{"compound": "GaGeSb", "space_group": "No. 51", "method": "r²SCAN+rVV10", "shear modulus of elasticity [GPa]": 30, "modulus of elasticity in tension [GPa]": 77}
{"compound": "AlPO4", "space_group": "I4/m", "measured": "AlPO4 (α-quartz type, P3121): shear modulus = 33.02 GPa (298 K, Hill average from single-crystal constants, ultrasonic pulse)", "method": "DFT (r2SCAN)", "shear modulus of elasticity [GPa]": 35, "modulus of elasticity in tension [GPa]": 92}
{"compound": "colquiriite-type LiCaFeF6", "method": "r²SCAN+U", "shear modulus of elasticity [GPa]": 33, "modulus of elasticity in tension [GPa]": 85}
{"compound": "vanadium tungsten oxide V2W2O9", "space_group": "No. 167", "method": "DFT (r2SCAN)", "shear modulus of elasticity [GPa]": 104, "modulus of elasticity in tension [GPa]": 267}
{"compound": "FeB-type YPt", "space_group": "Pnma", "method": "DFT (r2SCAN)", "shear modulus of elasticity [GPa]": 35, "modulus of elasticity in tension [GPa]": 96}
{"compound": "intermetallic NiPd5", "space_group": "No. 12", "method": "DFT (r2SCAN)", "shear modulus of elasticity [GPa]": 60, "modulus of elasticity in tension [GPa]": 162}
{"compound": "iron aluminum germanide Fe4Al4Ge", "space_group": "No. 83", "method": "DFT (r2SCAN)", "shear modulus of elasticity [GPa]": 64, "modulus of elasticity in tension [GPa]": 157}
{"compound": "SrLaFe2HO5", "space_group": "No. 123", "method": "r²SCAN+U", "shear modulus of elasticity [GPa]": 88, "modulus of elasticity in tension [GPa]": 221}
{"compound": "palladium hydride Pd3H2", "space_group": "No. 167", "method": "DFT (r2SCAN)", "shear modulus of elasticity [GPa]": 35, "modulus of elasticity in tension [GPa]": 96}
{"compound": "Zn2(SeO3)(SeO4)", "space_group": "No. 1", "method": "DFT (r2SCAN)", "shear modulus of elasticity [GPa]": 18, "modulus of elasticity in tension [GPa]": 47}
{"compound": "lithium iron cobalt arsenide Li5Fe4Co2As6", "space_group": "No. 3", "method": "DFT (r2SCAN)", "shear modulus of elasticity [GPa]": 29, "modulus of elasticity in tension [GPa]": 70}
{"compound": "nickel palladium telluride Ni2Pd6Te", "space_group": "No. 65", "method": "DFT-PBEsol", "shear modulus of elasticity [GPa]": 55, "modulus of elasticity in tension [GPa]": 149}
{"compound": "iron cobalt aluminum germanide Fe2Co4AlGe", "space_group": "No. 166", "method": "DFT (r2SCAN)", "shear modulus of elasticity [GPa]": 114, "modulus of elasticity in tension [GPa]": 289}
{"compound": "sodium copper nickel oxide NaCuNi3O8", "space_group": "No. 194", "method": "r²SCAN+U", "shear modulus of elasticity [GPa]": 39, "modulus of elasticity in tension [GPa]": 99}
{"compound": "terbium chromium telluride Tb3Cr3Te4", "space_group": "No. 6", "method": "DFT (r2SCAN)", "shear modulus of elasticity [GPa]": 15, "modulus of elasticity in tension [GPa]": 41}
{"compound": "calcium mercury chloride CaHg2Cl6", "space_group": "No. 162", "method": "DFT (r2SCAN)", "shear modulus of elasticity [GPa]": 7, "modulus of elasticity in tension [GPa]": 20}